DFT results

Calculations on orthorhombic CsCuNiF<sub>6</sub> [#74] with DFT (r2SCAN) yield a formation energy of -2.29 eV atom⁻¹.

Calculations on orthorhombic SrCaFe<sub>2</sub>O<sub>6</sub> [#44] with r²SCAN+U yield a formation energy of -2.22 eV atom⁻¹.

With DFT (PBE), we obtain for rhombohedral TlBiSe<sub>2</sub> [#166] a formation energy of -0.38 eV atom⁻¹.

Calculations on trigonal CaGaSn [#156] with r²SCAN+rVV10 yield a formation energy of -0.55 eV atom⁻¹.

Calculations on orthorhombic UO<sub>2</sub> [#64] with hybrid DFT (HSE06) yield a formation energy of -3.80 eV atom⁻¹. Measurements on UO2 (uraninite, Fm-3m) find a formation enthalpy of -1085 kJ/mol (298.15 K, combustion calorimetry).

With DFT (PBE), we obtain for monoclinic HfZrSiO<sub>6</sub> [#5] a formation energy of -3.19 eV atom⁻¹.

Calculations on tetragonal MgSnN<sub>2</sub> [#123] (no spin) with DFT (r2SCAN) yield a formation energy of -0.31 eV atom⁻¹.

With DFT (PBE), we obtain for cubic MgRh<sub>7</sub>H<sub>2</sub> [#225] a formation energy of -0.13 eV atom⁻¹.

With r²SCAN+U, we obtain for monoclinic NaV<sub>2</sub>O<sub>4</sub> [#15] a formation energy of -2.40 eV atom⁻¹.

With DFT (PBE), we obtain for Rh3Ga [Pmmn] a formation energy of -0.28 eV atom⁻¹.

Calculations on orthorhombic LaNi<sub>2</sub>Al<sub>3</sub> [#63] with DFT (r2SCAN) yield a formation energy of -0.53 eV atom⁻¹.

Calculations on tetragonal RbPt<sub>2</sub>Sb<sub>2</sub> [#139] with r²SCAN+rVV10 yield a formation energy of -0.44 eV atom⁻¹.

Calculations on rhombohedral FeVMoO<sub>7</sub> [#148] with r²SCAN+U yield a formation energy of -1.98 eV atom⁻¹.

With DFT (r2SCAN), we obtain for hexagonal UPtAs [#194] a formation energy of -1.00 eV atom⁻¹.

With r²SCAN+rVV10, we obtain for tetragonal TlNiCoSe<sub>2</sub> [#119] a formation energy of -0.28 eV atom⁻¹.

With r²SCAN+rVV10, we obtain for tetragonal CuAlCr<sub>2</sub>Te<sub>4</sub> [#82] a formation energy of -0.25 eV atom⁻¹.

With DFT (PBE), we obtain for trigonal Mn<sub>2</sub>Co<sub>2</sub>NiSn [#164] a formation energy of -0.05 eV atom⁻¹.

Calculations on cubic GdPd<sub>6</sub>Hg [#225] with DFT (r2SCAN) yield a formation energy of -0.49 eV atom⁻¹.

With DFT (r2SCAN), we obtain for rhombohedral LaCu<sub>3</sub>Te<sub>3</sub> [#148] a formation energy of -0.67 eV atom⁻¹.

With DFT (r2SCAN), we obtain for monoclinic MnFeIn<sub>2</sub>O<sub>6</sub> [#7] a formation energy of -1.81 eV atom⁻¹.

With DFT (r2SCAN), we obtain for monoclinic CuNiO<sub>2</sub> [#11] a formation energy of -0.92 eV atom⁻¹.

With DFT (PBE), we obtain for orthorhombic CsVO<sub>3</sub> [#57] a formation energy of -2.38 eV atom⁻¹.

Calculations on rhombohedral Gd<sub>2</sub>PtAl<sub>6</sub>Si<sub>4</sub> [#166] with DFT (PBE) yield a formation energy of -0.53 eV atom⁻¹.

With hybrid DFT (HSE06), we obtain for trigonal AgGaAl<sub>2</sub>O<sub>5</sub> [#156] a formation energy of -2.27 eV atom⁻¹.